Simulation summary

Formula  Symmetry  Case  Functional  Remark  Interatomic distance of the most elongated Ru-Ge neighbor pair at 10% strain in tension [Å]  Interatomic distance of the most elongated Ru-Ge neighbor pair at 11.2% strain in tension [Å]  Interatomic distance of the most elongated Ru-Ge neighbor pair at 12.5% strain in tension [Å]  Interatomic distance of the most elongated Ru-Ge neighbor pair at 15% strain in tension [Å]
Ru  P63/mmc  ordered alloy with Ge on 1 of 16 Ru sites, neutral Ru15Ge cell of symmetry P-6m2, in tension along [0001], other stresses relaxed  r²SCAN  run without spin, though a magnetic state lies lower at the highest stress  2.926  2.966  3.017  3.110